Simulation summary

Task: estimate the HSE result for C2O6RaZn (R-3).
Answer: calculated lowest direct bandgap 5.30 eV and calculated energy gap including spin-orbit interaction 5.22 eV

Task: estimate the HSE result for SrCa3O4 (I4/mmm).
Answer: calculated lowest direct bandgap 5.08 eV, calculated energy gap including spin-orbit interaction 5.04 eV, density 3.84 g cm⁻³ and formation energy with respect to competing phases 32 meV/atom

Task: estimate the HSE result for Ag2GeMgTe4 (I-42m).
Answer: calculated lowest direct bandgap 0.82 eV, density 5.32 g cm⁻³ and formation energy with respect to competing phases 8 meV/atom

Task: estimate the HSE result for N3Sr2Ta (C2/c).
Answer: calculated lowest direct bandgap 3.55 eV and calculated energy gap including spin-orbit interaction 3.50 eV